Q: What does r2SCAN-L give for the neutral strontium vacancy (next to 12 Al, 3 Ca and 1 Sr) in Al8CaSr3 in Cm (36-atom simulation cell, with respect to the elemental phases) (remark: doubtful: it includes the strain energy of another functional's geometry)?
A: The E_form is 1.79 eV.

Q: What does r²SCAN give for the neutral nickel vacancy (site 3 of 3) in Ni7Mo in P-6m2 (Mo-rich case, periodic cell with 24 atoms)?
A: The E_form is 1.70 eV.

Q: What does PET-OMat-S+D3(BJ) (machine-learned potential) give for the neutral selenium vacancy (next to 3 Bi) in Bi2Ba2Se5 in P-3m1 (36-atom simulation cell, with respect to the elemental phases)?
A: The E_form is 2.09 eV.

Task: estimate the r2SCAN+rVV10 result for the neutral barium vacancy (12-fold site) in CuSr2Ba2 in P4/mmm (30-atom simulation cell, with respect to the elemental phases).
Answer: E_form 0.92 eV

Q: What does HSE06 give for a neutral hafnium antisite on the chromium site in Cr4TiHf in F-43m (24-atom simulation cell, with respect to the elemental phases) (remark: doubtful: it includes the strain energy of another functional's geometry)?
A: The E_form is 0.73 eV.

Task: estimate the HSE06 result for the neutral nitrogen vacancy (2-fold site) in HPN2 in P212121 (32-atom simulation cell, with respect to the elemental phases).
Answer: E_form 3.29 eV

Task: estimate the r²SCAN result for the neutral strontium vacancy (site 3 of 3) in Zn2Sr3Ba in C2/m (36-atom simulation cell, with respect to the elemental phases).
Answer: E_form 1.17 eV

Q: What does PET-MAD-S 1.6 (machine-learned potential) give for a neutral palladium antisite on the platinum site (site 4 of 4) in Pd2Pt9Sb in P4/mmm (24-atom simulation cell, with respect to the elemental phases)?
A: The E_form is -0.26 eV.

Q: What does GGA-PBEsol give for a neutral Cd vacancy (site 2 of 3) in Cd2HgTe3 in P-4m2 (24-atom cell, from the pure elements)?
A: The E_form is 2.28 eV.

Task: estimate the SevenNet-l3i5 (machine-learned potential) result for a neutral Mg vacancy in CsMgBr3 in P63/mmc (30-atom cell, from the pure elements).
Answer: E_form 4.78 eV

Q: What does r2SCAN-L give for the neutral ruthenium vacancy (site 2 of 2) in GaRu4Ti5 in P4/mmm (40-atom simulation cell, with respect to the elemental phases) (remark: doubtful: it includes the strain energy of another functional's geometry)?
A: The E_form is 2.22 eV.

Task: estimate the GGA-PBEsol result for a neutral Co-on-Ni antisite (next to 4 Co and 8 Ni) in CoNi6Cu in P4/mmm (32-atom cell, from the pure elements).
Answer: E_form -0.02 eV

Q: What does LDA give for the neutral germanium self-interstitial in Sn4GeS4Se in Cm (30-atom simulation cell, with respect to the elemental phases) (remark: doubtful: it includes the strain energy of another functional's geometry)?
A: The E_form is 1.73 eV.

Q: What does WC give for a neutral As vacancy in Ti6ZnAs2 in P31m (54-atom cell, from the pure elements) (remark: doubtful: it includes the strain energy of another functional's geometry)?
A: The E_form is 4.52 eV.

Q: What does OFR2 give for the neutral molybdenum vacancy in MoW3Ge4Si4 in P4mm (48-atom simulation cell, with respect to the elemental phases) (remark: doubtful: it includes the strain energy of another functional's geometry)?
A: The E_form is 3.41 eV.

Q: What does HSE06 give for a neutral boron antisite on the germanium site in Co6BGe2 in P-62m (27-atom simulation cell, with respect to the elemental phases) (remark: doubtful: it includes the strain energy of another functional's geometry)?
A: The E_form is -0.48 eV.

Q: What does PET-OMat-S (machine-learned potential) give for a neutral Au vacancy (4-fold site) in Ca2Au3InAl4 in P-4m2 (30-atom cell, from the pure elements)?
A: The E_form is 1.72 eV.

Q: What does GGA-PBEsol give for a neutral Ge-on-Sn antisite (next to 1 Ge and 3 Sn) in Sn3GeSi2 in Cm (36-atom cell, from the pure elements)?
A: The E_form is 0.00 eV.

Task: estimate the rVV10 result for a neutral Cl-on-Br antisite (site 1 of 2) in SbBrCl3 in P1 (30-atom cell, from the pure elements).
Answer: E_form -0.21 eV

Q: What does PET-MAD-S 1.6 (machine-learned potential) give for a neutral B interstitial in ZrIrGa2 in Cmcm (32-atom cell, from the pure elements) (remark: doubtful)?
A: The E_form is 1.95 eV.

Task: estimate the r²SCAN result for a neutral Se-on-Cd antisite (site 1 of 2) in Cd3SnSe4 in P4/mmm (32-atom cell, from the pure elements).
Answer: E_form 2.22 eV

Task: estimate the GGA-PBEsol result for neutral hydrogen at an interstitial site in NbVO4 in Pmma (24-atom simulation cell, with respect to the elemental phases).
Answer: E_form 1.02 eV

Q: What does OFR2 give for the neutral nitrogen vacancy (next to 4 Al) in Al3GaN2As2 in Pm (32-atom simulation cell, with respect to the elemental phases) (remark: doubtful: it includes the strain energy of another functional's geometry)?
A: The E_form is 3.81 eV.

Q: What does r²SCAN give for neutral carbon at an interstitial site in InRu3Zr2 in P4/mmm (24-atom simulation cell, with respect to the elemental phases)?
A: The E_form is 0.84 eV.

Task: estimate the r²SCAN result for a neutral Sn-on-Rh antisite in CaRh3Sn2 in P6mm (36-atom cell, from the pure elements) (remark: doubtful).
Answer: E_form 1.23 eV

Task: estimate the rVV10 result for the neutral indium self-interstitial in Bi4InSe7 in P-3m1 (36-atom simulation cell, with respect to the elemental phases).
Answer: E_form 0.63 eV

Q: What does MS-PBEl give for a neutral Al-on-Au antisite in Zr3Au2Al in I41/amd (48-atom cell, from the pure elements) (remark: doubtful: it includes the strain energy of another functional's geometry)?
A: The E_form is 0.20 eV.

Q: What does r2SCAN+rVV10 give for a neutral Ni vacancy in LiNiH3 in Pm-3m (40-atom cell, from the pure elements)?
A: The E_form is 0.65 eV.

Q: What does r2SCAN+rVV10 give for the neutral oxygen vacancy (site 1 of 3) in namansilite (MnNaSi2O6) (40-atom simulation cell, with respect to the elemental phases)?
A: The E_form is 5.56 eV.

Q: What does r²SCAN give for a neutral Ti vacancy in TiRhCoZn in F-43m (32-atom cell, from the pure elements)?
A: The E_form is 4.29 eV.

Task: estimate the r²SCAN result for a neutral Rh vacancy (4-fold site) in Ba2Rh3IrSn4 in P-4m2 (30-atom cell, from the pure elements).
Answer: E_form 0.87 eV

Q: What does SG4 give for a neutral scandium antisite on the tin site (next to 4 Sc and 8 Sn) in Sn6ScLa in P4/mmm (32-atom simulation cell, with respect to the elemental phases) (remark: doubtful: it includes the strain energy of another functional's geometry)?
A: The E_form is -0.99 eV.